First-principles data

formula; space group; system; theory; result
CdZn2PBr3; Pm; -; WC; theoretical E_g (direct) 1.520 eV
orthorhombic MgS₂; Pnnm; -; DFT (PBEsol); n_∞ (orientational average) 2.384
LiO8; P-1; -; r2SCAN+D3(BJ); ΔE_f -0.23 eV/atom
rhombohedral Ti₂V₃Mn; R3̄m; -; PET-OMat-S (machine-learned potential); bulk modulus B_0 157 GPa
tetragonal SrPt₂As₂; I4/mmm; -; DFT (PBEsol); "lowest zone-center optical phonon frequency (negative if imaginary) 81.50 cm^-1; basal-plane ρ_e-ph at 300 K 21.09 μΩ·cm; ρ_c (phonon-limited, 300 K) 42.75 μΩ·cm; λ 0.518; electronic MFP λ_e (T = 300 K) 6.745 nm"
TiSi3C4; Amm2; +2.25% uniaxial strain along [010], other dimensions held; DD-r2SCANH; theoretical E_g (direct) 2.422 eV
hexagonal MgTi₅; P6̄m2; under 5 GPa pressure; hybrid DFT (HSE06); lowest zone-center optical phonon frequency (negative if imaginary) 55.99 cm^-1
tetragonal K₂MgGeO₄; I4̄; -; r2SCAN+D3(BJ); static dielectric constant ε_0 7.8